Calculations on a substitutional technetium impurity at the gallium site in wurtzite GaN (charge +1, spin 1/2, about Cs symmetry, nucleus: Ga with 4 N at 1.93 to 1.99 Å, 3.21 Å from the atom with the most spin, mean of 2 alike) with HSE06 yield a ⁶⁹Ga quadrupole coupling constant of 15.8 MHz, a η of 0.23, a N↑ − N↓ in the atom's Voronoi cell of 0.010 electrons, a net s-electron spin within the atom's projector augmented-wave sphere of 0.004 electrons, a p-projected spin magnetization within the atom's PAW sphere of 0.008 electrons and a d contribution to the site's PAW-sphere spin magnetisation of 0.001 electrons.

Calculations on Li on Ga's site next to N on O's site in beta-Ga2O3 in C2/m (charge 0, spin 1/2, on the O site with 3 Ga at a mean 1.91 Å and the Ga site with 6 O at a mean 2.00 Å, about C1 symmetry, nucleus: Ga with 3 O at 1.80 to 1.85 Å and 1 N at 1.94 Å, 1.94 Å from the atom with the most spin) with r2SCAN on HSE06 geometries yield a ⁶⁹Ga quadrupole coupling constant of -22.2 MHz and a N↑ − N↓ in the atom's Voronoi cell of -0.002 electrons.